DFT results

[rev-vdW-DF2] Ru(CH3)F4 adsorbed on the Ru(0001) surface (remark: some starts fell apart, so it may be short-lived): shortest adsorbate-surface Ru-Ru bond length = 2.53 angstrom, shortest adsorbate-to-substrate C–Ru bond distance = 2.33 angstrom, shortest adsorbate-to-substrate H–Ru bond distance = 1.84 angstrom, shortest adsorbate-to-substrate F–Ru bond distance = 2.03 angstrom, intra-adsorbate Ru–C bond length = 2.04 angstrom, maximum C-H bond length within the adsorbate = 1.20 angstrom